{"formula": "Ru(hfac)2(CO)2 adsorbed on Ru(0001) precovered with 23.9 B per nm²", "case": "1.59 nm² cell, hfac: hexafluoroacetylacetonate", "xc": "RPBE//rev-vdW-DF2", "remark": "the same calculation in rev-vdW-DF2 missed its lab check on clean surfaces; the search may have missed a lower arrangement of the layer; the clean surface was searched harder than the layer", "change in adsorption energy from the clean surface (positive if weaker) [eV]": -0.44}
{"formula": "MoO2Br2 adsorbed on Mo(321) precovered with 5.4 Al per nm²", "case": "1.11 nm² cell", "xc": "rev-vdW-DF2", "remark": "this method missed its lab check on clean surfaces; it may split as it lands; an adsorbed state may be short-lived", "change in adsorption energy from the clean surface (positive if weaker) [eV]": 1.00}
{"formula": "Ir(C2H4)2(acac) adsorbed on Ir(211) precovered with 1.6 acac per nm²", "case": "1.82 nm² cell, acac: acetylacetonate", "xc": "rev-vdW-DF2", "remark": "this method missed its lab check on clean surfaces; it may split as it lands; the layer has a lower arrangement that the search missed; the search may have missed a lower arrangement of the layer", "change in adsorption energy from the clean surface (positive if weaker) [eV]": 0.88}
{"formula": "CH3CH2OH on the methylcyclopentadienyl-modified Rh(111) slab (initial MeCp surface density 1.9 per nm²)", "case": "surface cell area 1.57 nm²", "xc": "r²SCAN+rVV10//rev-vdW-DF2", "remark": "the same calculation in rev-vdW-DF2 missed its lab check on clean surfaces; the slab's lower magnetic state isn't used; the clean surface's cell may differ in width; it binds differently on the clean surface", "change in adsorption energy from the clean surface (positive if weaker) [eV]": 0.16}